Computed values

* BaBi2O6 [P-31m], interstitial Zn: the study of a defect (r2SCAN, against HSE06's band edges) defect formation energy at mid-gap under the most favorable growth conditions -0.51 eV, interstitial E_f at E_F = E_g/2 (elemental chemical potential) -3.63 eV
* Cu2MgSiSe4 [Pmn21]: HSE06 hole Fermi surface complexity factor (HSE06) 1.2, smallest principal hole effective mass (HSE06) 0.35 m0, HSE06-calculated hole mass m_h along the highest-mass direction 1.62 m0, HSE06 minimum direct VB1–VB2 splitting near the VBM 0.11 eV, assured HSE06 complexity factor for holes 1.2, assured valence-band density of states effective mass at the HSE06 level 0.81 m0
* BaTm2Se4 [Pnma]: HSE06 (remark: 4f levels left out) calculated minimum direct band gap 2.15 eV, calculated band gap including spin-orbit coupling 2.04 eV
* A15 Zr3Sn: r2SCAN elongation of the Wulff shape 1, flatness of the Wulff polyhedron 1, surface energy weighted by Wulff facet area fractions 1.547 J m⁻², 5 nm particle formation energy -0.132 eV per atom, equilibrium morphology sphericity 0.98
* RbBa2Ta3O10(001) surface [P4/mmm]: band alignment in G0W0 (on r2SCAN's bands) IP (G0W0, most stable surface) 6.34 eV, depth of the G0W0 quasiparticle conduction band edge below the vacuum level 2.41 eV
* CuTiO3 [P-1]: r2SCAN+U calculated density 5.04 g/cc, signed distance to the hull of all other phases (positive above) 40 meV/atom
* Mg7Hf2Ni2 [Cmmm]: r2SCAN shear modulus 30 GPa, Young's modulus 77 GPa
* HfSe5(041) surface [Cmcm]: r2SCAN+rVV10 surface energy per unit area 0.26 J m⁻²
* NaTc3As2 [C2/m]: r2SCAN average volume per atom 18.1 Å3/atom
* Sc3NiSi2 [Pnma]: r2SCAN formation energy per atom -0.80 eV per atom
* La3ZnO(101) surface [Imma]: r2SCAN (remark: on the LaZn side of (101), next to La and Zn) dissociation barrier of adsorbed N2 (r2SCAN) 0.14 eV, E_ads(dissociated N2, adjacent fragments, r2SCAN) -4.13 eV
* Pd5SnSi(112) surface [P4/mmm]: r2SCAN (remark: on (112), with the saddle 0.77 eV below the gas) r2SCAN H2S(g) dissociative chemisorption barrier 0.00 eV
* Rh3BSb(0001) surface [P63/m]: r2SCAN vacuum work function 4.68 eV
* Cd2SnGeP4 [I-4]: HSE06 formation energy per atom -0.16 eV per atom
* BaCu3Si2 [Cmcm], (110) surface: r2SCAN vacuum work function 2.83 eV
* ZrTi2N [P63/mmc]: r2SCAN average volume per atom 15.0 Å3/atom
* NiNb2O6 [P42/mnm]: r2SCAN maximum local moment m_max 1.64 Bohr magnetons, saturation magnetization 0.00 T, min(E_non-FM) − E_FM -8 meV per magnetic atom
* Bi4Al7CrO18 [P2]: r2SCAN formation energy per atom -2.60 eV per atom
* NiO(OH) [Cm]: r2SCANh calculated minimum direct band gap 1.59 eV, calculated density 4.71 g/cc [experimental value: NiO(OH) (β): density 4.62 g/cm³ (powder, X-ray diffraction)]
* zinc blende GeSi [F-43m]: r2SCAN+rVV10 bulk modulus 86 GPa
* La2O [P4/mmm]: r2SCAN+rVV10 elongation of the Wulff shape 1.05, flatness of the Wulff polyhedron 1, area fraction of the dominant facet family in the Wulff shape 30 %, surface energy weighted by Wulff facet area fractions 0.97 J m⁻², 5 nm particle formation energy -1.883 eV per atom, equilibrium morphology sphericity 0.95
* HfTiRu2 [P4/mmm]: r2SCAN average volume per atom 15.7 Å3/atom
* TiPd5 [Cmmm]: r2SCAN net magnetic moment μ 0.00 Bohr magnetons per atom
* PdHfTe2 [Pmna]: r2SCAN+rVV10 calculated density 8.53 g/cc, signed distance to the hull of all other phases (positive above) 74 meV/atom, cohesive energy of the solid 4.80 eV per atom, DOS at E_F 0.23 per eV per atom